Simulation summary

Within r2SCAN with spin–orbit coupling, monoclinic Ag₅Hg₄P₈Cl₅ [C2/m] is found to have a magnitude of the valence-band spin splitting of 0.00 meV, a linear-in-k valence-band spin-splitting parameter of 0.00 eV Å, a conduction band spin-splitting energy of 0.00 meV and a CB spin-splitting coefficient α of 0.00 eV Å.